{"formula": "Rb₂AgNbSe₄", "sg": "#70", "xc": "r²SCAN+rVV10", "ω_max [1/cm]": 326, "maximum longitudinal phonon frequency at the Gamma point [1/cm]": 325, "average phonon frequency [1/cm]": 122, "Debye temperature θ_D from the average phonon frequency [K]": 234, "largest phonon band gap [1/cm]": 72, "energy of zero-point lattice vibrations [meV per atom]": 22.7}